Simulation summary

non-crystalline In-Zn oxide of metal composition In:Zn = 1:2, In atom (bonded to 6 O; 2.66 Å from the defect) at interstitial H (charge +1; as a hydroxyl; nearest metals Zn at 2.4 Å, Zn at 2.5 Å, In at 2.7 Å, In at 2.7 Å and Zn at 3.0 Å) / r²SCAN (remark: not checked against measurements; a learned potential made the glass; without the cell's charged background, about 0.2 eV higher per unit of positive charge; with the core hole its sign may differ) / In 1s binding energy shift in the initial-state approximation, relative to the In mean in the pristine film: -0.03 eV / ΔEB(In 1s, initial state) with respect to the same site in the defect-free cell: 0.28 eV
a-InGaZnO (In:Ga:Zn = 10:1:1), In atom (bonded to 6 O; 2.72 Å from the defect) at interstitial H (charge -1; as a hydroxyl; nearest metals In at 2.4 Å, In at 2.7 Å, In at 2.8 Å, Ga at 2.9 Å and In at 3.4 Å) / r²SCAN (remark: not checked against measurements; a learned potential made the glass; the structure isn't a minimum in HSE06; it may ionize in a larger cell; metals trap two of the electrons, and in HSE06 such forms are almost never as stable as charge +1; includes a lasting rearrangement of the glass; without the cell's charged background, about 0.2 eV higher per unit of positive charge; with the core hole its sign may differ) / In 1s binding energy shift in the initial-state approximation, relative to the In mean in the pristine film: 0.26 eV / ΔEB(In 1s, initial state) with respect to the same site in the defect-free cell: 0.07 eV
amorphous In-Ga oxide (In:Ga = 3:1), In atom (bonded to 6 O; 2.94 Å from the defect) at an O vacancy holding two H (charge +2; as one H on metal and a hydroxyl; the missing O was bonded to 4 In; nearest metals In at 2.2 Å, In at 2.2 Å, In at 2.2 Å, In at 2.7 Å and In at 3.8 Å) / r²SCAN (remark: not checked against measurements; a learned potential made the glass; without the cell's charged background, about 0.2 eV higher per unit of positive charge; with the core hole its sign may differ) / In 1s binding energy shift in the initial-state approximation, relative to the In mean in the pristine film: 0.10 eV / ΔEB(In 1s, initial state) with respect to the same site in the defect-free cell: 0.31 eV
a-InGaZnO (In:Ga:Zn = 4:2:3), In atom (bonded to 5 O; 3.19 Å from the defect) at an O vacancy with one H 2.8 Å away (charge -1; as H on metal; the missing O was bonded to 3 In; the metals nearest to the vacant site are In at 1.9 Å, In at 2.0 Å, In at 2.5 Å, In at 3.1 Å and In at 3.2 Å) / r²SCAN (remark: not checked against measurements; a learned potential made the glass; metals trap two of the electrons, and in HSE06 such forms are almost never as stable as charge +1; without the cell's charged background, about 0.2 eV higher per unit of positive charge; with the core hole its sign may differ) / In 1s binding energy shift in the initial-state approximation, relative to the In mean in the pristine film: 0.10 eV / ΔEB(In 1s, initial state) with respect to the same site in the defect-free cell: 0.15 eV
amorphous In-Zn oxide (In:Zn = 5:1), In atom (bonded to 6 O; 3.83 Å from the defect) at interstitial H (charge -1; as H on metal; nearest metals In at 1.8 Å, In at 2.3 Å, In at 2.4 Å, In at 3.6 Å and In at 3.7 Å) / r²SCAN (remark: not checked against measurements; a learned potential made the glass; usually not the lowest form at this charge; includes a lasting rearrangement of the glass; without the cell's charged background, about 0.2 eV higher per unit of positive charge; with the core hole its sign may differ) / In 1s binding energy shift in the initial-state approximation, relative to the In mean in the pristine film: -0.24 eV / ΔEB(In 1s, initial state) with respect to the same site in the defect-free cell: 0.05 eV
a-InGaZnO (In:Ga:Zn = 4:1:1), In atom (bonded to 5 O; to 6 O without the defect; 2.41 Å from the defect) at an O vacancy (charge 0; the missing O was bonded to 2 In, 1 Ga and 1 Zn; nearest metals Zn at 1.7 Å, Ga at 2.0 Å, In at 2.4 Å, In at 2.6 Å and Ga at 3.2 Å) / r²SCAN (remark: not checked against measurements; a learned potential made the glass; with the core hole its sign may differ) / In 1s binding energy shift in the initial-state approximation, relative to the In mean in the pristine film: 0.48 eV / ΔEB(In 1s, initial state) with respect to the same site in the defect-free cell: 0.42 eV
In2O3 in the amorphous phase, In atom (bonded to 6 O; 3.97 Å from the defect) at an O vacancy holding one H (charge -1; as H on metal; the missing O was bonded to 3 In; nearest metals In at 1.7 Å, In at 1.9 Å, In at 2.2 Å, In at 3.3 Å and In at 3.7 Å) / r²SCAN (remark: not checked against measurements; a learned potential made the glass; the structure isn't a minimum in HSE06; it may ionize in a larger cell; metals trap two of the electrons, and in HSE06 such forms are almost never as stable as charge +1; without the cell's charged background, about 0.2 eV higher per unit of positive charge; with the core hole its sign may differ) / In 1s binding energy shift in the initial-state approximation, relative to the In mean in the pristine film: -0.07 eV / ΔEB(In 1s, initial state) with respect to the same site in the defect-free cell: 0.09 eV
non-crystalline In-Ga oxide of metal composition In:Ga = 2:1, In atom (bonded to 5 O; 3.98 Å from the defect) at an O vacancy (charge 0; the missing O was bonded to 2 In and 1 Ga; nearest metals Ga at 1.5 Å, In at 1.9 Å, In at 2.4 Å, In at 3.2 Å and Ga at 3.3 Å) / r²SCAN (remark: not checked against measurements; a learned potential made the glass; with the core hole its sign may differ) / In 1s binding energy shift in the initial-state approximation, relative to the In mean in the pristine film: -0.07 eV / ΔEB(In 1s, initial state) with respect to the same site in the defect-free cell: -0.01 eV
amorphous In-Ga-Zn oxide (In:Ga:Zn = 3:2:1), In atom (bonded to 6 O; 3.66 Å from the defect) at interstitial H (charge -1; as H on metal; nearest metals In at 1.8 Å, Ga at 2.0 Å, Zn at 2.0 Å, Ga at 2.8 Å and Ga at 3.1 Å) / r²SCAN (remark: not checked against measurements; a learned potential made the glass; usually not the lowest form at this charge; without the cell's charged background, about 0.2 eV higher per unit of positive charge; with the core hole its sign may differ) / In 1s binding energy shift in the initial-state approximation, relative to the In mean in the pristine film: -0.28 eV / ΔEB(In 1s, initial state) with respect to the same site in the defect-free cell: -0.28 eV
non-crystalline In-Zn oxide of metal composition In:Zn = 2:1, In atom (bonded to 6 O; 2.61 Å from the defect) at interstitial H (charge -1; as a hydroxyl; nearest metals Zn at 2.4 Å, In at 2.6 Å, In at 2.7 Å, Zn at 2.8 Å and In at 2.9 Å) / r²SCAN (remark: not checked against measurements; a learned potential made the glass; it may ionize in a larger cell; metals trap two of the electrons, and in HSE06 such forms are almost never as stable as charge +1; includes a lasting rearrangement of the glass; without the cell's charged background, about 0.2 eV higher per unit of positive charge; with the core hole its sign may differ) / In 1s binding energy shift in the initial-state approximation, relative to the In mean in the pristine film: 0.06 eV / ΔEB(In 1s, initial state) with respect to the same site in the defect-free cell: 0.22 eV
a-InGaZnO (In:Ga:Zn = 1:1:2), In atom (bonded to 6 O; 3.93 Å from the defect) at an O vacancy (charge 0; the missing O was bonded to 1 Ga and 2 Zn; nearest metals Zn at 1.6 Å, Ga at 1.6 Å, Zn at 2.1 Å, Zn at 3.3 Å and Ga at 3.3 Å) / r²SCAN (remark: not checked against measurements; a learned potential made the glass; includes a lasting rearrangement of the glass; with the core hole its sign may differ) / In 1s binding energy shift in the initial-state approximation, relative to the In mean in the pristine film: -0.22 eV / ΔEB(In 1s, initial state) with respect to the same site in the defect-free cell: -0.03 eV
a-InGaZnO (In:Ga:Zn = 2:3:1), In atom (bonded to 6 O; 2.62 Å from the defect) at an O vacancy (charge 0; the missing O was bonded to 2 In, 1 Ga and 1 Zn; nearest metals Zn at 1.6 Å, Ga at 1.7 Å, In at 2.4 Å, In at 2.6 Å and In at 3.5 Å) / r²SCAN (remark: not checked against measurements; a learned potential made the glass; with the core hole its sign may differ) / In 1s binding energy shift in the initial-state approximation, relative to the In mean in the pristine film: 0.74 eV / ΔEB(In 1s, initial state) with respect to the same site in the defect-free cell: 0.06 eV
a-InGaZnO (In:Ga:Zn = 3:1:2), In atom (with a share of the trapped electrons; neighbours O at 2.18, 2.24 and 2.33 Å; nearest metal Zn at 3.04 Å; 1.95 Å from the defect) at an O vacancy holding one H (charge -1; as H on metal; the missing O was bonded to 3 In; nearest metals In at 1.9 Å, In at 2.2 Å, In at 2.2 Å, Zn at 3.5 Å and Zn at 3.5 Å) / r²SCAN (remark: not checked against measurements; a learned potential made the glass; it may ionize in a larger cell; metals trap two of the electrons, and in HSE06 such forms are almost never as stable as charge +1; includes a lasting rearrangement of the glass; without the cell's charged background, about 0.2 eV higher per unit of positive charge; with the core hole its sign may differ) / In 1s binding energy shift in the initial-state approximation, relative to the In mean in the pristine film: -0.02 eV / ΔEB(In 1s, initial state) with respect to the same site in the defect-free cell: -0.17 eV
non-crystalline In-Ga oxide of metal composition In:Ga = 1:5, In atom (bonded to 6 O; 3.70 Å from the defect) at an O vacancy holding one H (charge +1; as H on metal; the missing O was bonded to 1 In and 2 Ga; nearest metals Ga at 1.9 Å, Ga at 2.1 Å, In at 2.2 Å, Ga at 3.6 Å and Ga at 3.6 Å) / r²SCAN (remark: not checked against measurements; a learned potential made the glass; without the cell's charged background, about 0.2 eV higher per unit of positive charge; with the core hole its sign may differ) / In 1s binding energy shift in the initial-state approximation, relative to the In mean in the pristine film: -0.39 eV / ΔEB(In 1s, initial state) with respect to the same site in the defect-free cell: 0.05 eV
a-InGaZnO (In:Ga:Zn = 1:1:4), In atom (bonded to 6 O; 3.96 Å from the defect) at an O vacancy holding one H (charge -1; as H on metal; the missing O was bonded to 1 Ga and 2 Zn; nearest metals Zn at 1.4 Å, Ga at 1.8 Å, Zn at 2.0 Å, Zn at 3.4 Å and In at 3.6 Å) / r²SCAN (remark: not checked against measurements; a learned potential made the glass; it may ionize in a larger cell; metals trap two of the electrons, and in HSE06 such forms are almost never as stable as charge +1; without the cell's charged background, about 0.2 eV higher per unit of positive charge; with the core hole its sign may differ) / In 1s binding energy shift in the initial-state approximation, relative to the In mean in the pristine film: 0.24 eV / ΔEB(In 1s, initial state) with respect to the same site in the defect-free cell: -0.07 eV
a-InGaZnO (In:Ga:Zn = 3:1:1), In atom (bonded to 6 O; 2.45 Å from the defect) at interstitial H (charge +1; as a hydroxyl; nearest metals Zn at 2.2 Å, In at 2.4 Å, In at 2.6 Å, Ga at 2.6 Å and In at 2.9 Å) / r²SCAN (remark: not checked against measurements; a learned potential made the glass; without the cell's charged background, about 0.2 eV higher per unit of positive charge; with the core hole its sign may differ) / In 1s binding energy shift in the initial-state approximation, relative to the In mean in the pristine film: 0.00 eV / ΔEB(In 1s, initial state) with respect to the same site in the defect-free cell: 0.10 eV
non-crystalline In-Ga oxide of metal composition In:Ga = 1:1, In atom (bonded to 6 O; 3.16 Å from the defect) at interstitial H (charge -1; as a hydroxyl; nearest metals Ga at 2.3 Å, Ga at 2.5 Å, In at 2.5 Å, In at 3.2 Å and In at 3.2 Å) / r²SCAN (remark: not checked against measurements; a learned potential made the glass; metals trap two of the electrons, and in HSE06 such forms are almost never as stable as charge +1; includes a lasting rearrangement of the glass; without the cell's charged background, about 0.2 eV higher per unit of positive charge; with the core hole its sign may differ) / In 1s binding energy shift in the initial-state approximation, relative to the In mean in the pristine film: -0.62 eV / ΔEB(In 1s, initial state) with respect to the same site in the defect-free cell: -0.23 eV
non-crystalline In-Zn oxide of metal composition In:Zn = 1:1, In atom (neighbours O at 2.16, 2.21, 2.23, 2.25 and 2.32 Å; H at 1.80 Å; nearest metal Zn at 2.98 Å; 1.8 Å from the defect) at interstitial H (charge -1; as H on metal; nearest metals In at 1.8 Å, In at 2.7 Å, Zn at 2.9 Å, In at 2.9 Å and Zn at 3.5 Å) / r²SCAN (remark: not checked against measurements; a learned potential made the glass; the structure isn't a minimum in HSE06; usually not the lowest form at this charge; without the cell's charged background, about 0.2 eV higher per unit of positive charge; with the core hole its sign may differ) / In 1s binding energy shift in the initial-state approximation, relative to the In mean in the pristine film: -0.24 eV / ΔEB(In 1s, initial state) with respect to the same site in the defect-free cell: -0.52 eV
a-InGaZnO (In:Ga:Zn = 2:1:2), In atom (bonded to 5 O; 2.68 Å from the defect) at interstitial H (charge +1; as a hydroxyl; nearest metals Zn at 2.3 Å, Ga at 2.5 Å, Zn at 2.5 Å, In at 2.7 Å and Ga at 2.9 Å) / r²SCAN (remark: not checked against measurements; a learned potential made the glass; without the cell's charged background, about 0.2 eV higher per unit of positive charge; with the core hole its sign may differ) / In 1s binding energy shift in the initial-state approximation, relative to the In mean in the pristine film: 0.00 eV / ΔEB(In 1s, initial state) with respect to the same site in the defect-free cell: 0.03 eV
InGaZnO4 in the amorphous phase, In atom (neighbours O at 2.10, 2.20, 2.23, 2.24 and 2.41 Å; H at 1.80 Å; nearest metal Zn at 3.09 Å; 1.8 Å from the defect) at an O vacancy with one H 3.4 Å away (charge -1; as H on metal; the missing O was bonded to 3 In and 1 Ga; the metals nearest to the vacant site are Ga at 1.5 Å, Zn at 1.9 Å, Ga at 2.2 Å, Zn at 3.2 Å and Ga at 3.3 Å) / r²SCAN (remark: not checked against measurements; a learned potential made the glass; metals trap two of the electrons, and in HSE06 such forms are almost never as stable as charge +1; without the cell's charged background, about 0.2 eV higher per unit of positive charge; with the core hole its sign may differ) / In 1s binding energy shift in the initial-state approximation, relative to the In mean in the pristine film: -0.07 eV / ΔEB(In 1s, initial state) with respect to the same site in the defect-free cell: 0.16 eV
a-InGaZnO (In:Ga:Zn = 1:4:1), In atom (bonded to 6 O; 3.50 Å from the defect) at interstitial H (charge -1; as H on metal; nearest metals In at 1.7 Å, Ga at 2.6 Å, In at 2.7 Å, Ga at 2.8 Å and Zn at 2.8 Å) / r²SCAN (remark: not checked against measurements; a learned potential made the glass; usually not the lowest form at this charge; without the cell's charged background, about 0.2 eV higher per unit of positive charge; with the core hole its sign may differ) / In 1s binding energy shift in the initial-state approximation, relative to the In mean in the pristine film: -0.27 eV / ΔEB(In 1s, initial state) with respect to the same site in the defect-free cell: 0.03 eV
non-crystalline In-Zn oxide of metal composition In:Zn = 1:3, In atom (bonded to 5 O and 1 H; to 6 O without the defect; 2.20 Å from the defect) at an O vacancy holding one H (charge +1; as H on metal; the missing O was bonded to 1 In and 3 Zn; nearest metals Zn at 1.7 Å, Zn at 2.2 Å, In at 2.2 Å, Zn at 2.5 Å and Zn at 3.2 Å) / r²SCAN (remark: not checked against measurements; a learned potential made the glass; without the cell's charged background, about 0.2 eV higher per unit of positive charge; with the core hole its sign may differ) / In 1s binding energy shift in the initial-state approximation, relative to the In mean in the pristine film: 0.70 eV / ΔEB(In 1s, initial state) with respect to the same site in the defect-free cell: 0.51 eV
non-crystalline In-Ga oxide of metal composition In:Ga = 1:2, In atom (bonded to 5 O; 2.87 Å from the defect) at interstitial H (charge +1; as a hydroxyl; nearest metals Ga at 2.5 Å, In at 2.6 Å, Ga at 2.6 Å, In at 2.7 Å and In at 2.9 Å) / r²SCAN (remark: not checked against measurements; a learned potential made the glass; without the cell's charged background, about 0.2 eV higher per unit of positive charge; with the core hole its sign may differ) / In 1s binding energy shift in the initial-state approximation, relative to the In mean in the pristine film: 0.33 eV / ΔEB(In 1s, initial state) with respect to the same site in the defect-free cell: 0.01 eV
a-InGaZnO (In:Ga:Zn = 2:1:3), In atom (bonded to 5 O; 2.51 Å from the defect) (the lower in shift of 2 such) at interstitial H (charge -1; as H on metal; nearest metals In at 1.9 Å, In at 2.5 Å, In at 2.5 Å, Zn at 2.5 Å and Ga at 2.7 Å) / r²SCAN (remark: not checked against measurements; a learned potential made the glass; usually not the lowest form at this charge; without the cell's charged background, about 0.2 eV higher per unit of positive charge; with the core hole its sign may differ) / In 1s binding energy shift in the initial-state approximation, relative to the In mean in the pristine film: -0.15 eV / ΔEB(In 1s, initial state) with respect to the same site in the defect-free cell: -0.05 eV